DFT results

| Formula | Symmetry | Case | Functional | Remark | Result |
|---|---|---|---|---|---|
| Y2OS2 | P21/c | (001) surface, 13.4 Å film | r²SCAN+rVV10 | - | surface energy 1.05 J/m^2 |
| Bi2In2Au3 | C2/m, No. 12 | (001) slab, 5.7 Å slab | DFT (r2SCAN) | - | work function φ 3.98 eV |
| AgHfSc | Pnma, No. 62 | (001) slab, 12.0 Å slab | MACE-MPA-0 (machine-learned potential) | - | surface energy 2.04 J/m^2 |
| Ni5Pt6Mn | P2/m, No. 10 | - | DFT (PBEsol) | - | lowest optical phonon frequency at Γ (imaginary shown as negative) 67.47 cm-1 |
| AlGaSc | P-6m2, No. 187 | Ge dopant on a Ga site (Ge_Ga), 1 out of 12 | PET-OMAD-S (machine-learned potential) | - | substitutional energy 0.09 eV |
| Sn3Ge4Si5 | Pm, No. 6 | Pb dopant on a Si site (Pb_Si) (site 3 of 5), 1 out of 10 | DFT-LDA | doubtful: it includes the strain energy of another functional's geometry | substitutional energy 0.69 eV |
| Zn7SeTe6 | R3m | neutral Te vacancy (site 1 of 6), 42-atom cell, from the pure elements | MS1 | doubtful: it includes the strain energy of another functional's geometry | defect formation energy 3.17 eV |
| Zr4AgZn | P4/mmm | (110) surface, 4.6 Å film | DFT (PBEsol) | - | work function φ 4.03 eV |
| Al2In2PSb3 | Pm, No. 6 | neutral In vacancy (V_In) (next to 1 P and 3 Sb), 32-atom host supercell, chemical potentials taken from the elemental phases | r²SCAN+D3(BJ) | - | defect formation energy 1.84 eV |
| Mo4Pt3Ag | Cmm2 | neutral N interstitial, 32-atom cell, from the pure elements | MACE-MPA-0 (machine-learned potential) | - | defect formation energy -0.16 eV |
| AlCu3Ti2 | P6_3/mmc, No. 194 | - | MACE-MPA-0 (machine-learned potential) | without LO-TO splitting | highest Γ-point phonon frequency 372 cm-1 |
| K4CuAgSbBi | Cm, No. 8 | - | N12 | - | harmonic mean of the directional hole effective masses 1.254 m_0; energy relative to the composition-weighted average of K4Cu2SbBi and K4Ag2SbBi in their Amm2 forms 1.587 meV per atom |